We ran HSE06 on a Hf atom (bonded to 5 O at 1.95 to 2.42 Å and 1 F at 2.17 Å; bonded to the added F; 0.7 Å into the amorphous HfO2 from the interface) at an O vacancy with added F (charge +1; 1.2 Å into the amorphous HfO2 from the interface) in a stack of a-HfO2 on a-SiO2 (remark: one small model of the interface; includes a wider rearrangement of the stack) and found that its IAO partial charge on Hf in the ground state is 1.66 e.
When Al(CH3)3 adsorbed on Al/Rh-terminated RhAl(110) precovered with 15.8 Rh per nm² (1.01 nm² cell) is calculated with rev-vdW-DF2 (remark: a bond is so stretched that an adsorbate may be little more than its pieces; an adsorbed state may be short-lived; it may split as it lands), the total net Bader charge summed over the adsorbate atoms is 0.91 e, the Δφ on adsorption is -0.66 eV and the highest harmonic wavenumber of the adsorbate is 3021 cm^-1.
We ran PBE0-D3(BJ)//ωB97X-D3(BJ) on the gas-phase dissociative ionization e⁻ + ScH(tBu)2 → ScH(tBu)⁺ + tBu + 2 e⁻ (remark: not checked against measurements) and found that its thermodynamic threshold (T = 0 K) is 8.05 eV.
We ran r2SCAN on H at an interstitial site in amorphous In-Sn oxide (In:Sn = 5:1 at. ratio) (155-atom sample no. 3) (remark: a learned potential made the glass; the activation energy is too high, to judge by measurements on In-Ga-Zn oxides) and found that its migration energy for long-range transport measured from the global-minimum site, charge state +1 is 1.42 eV.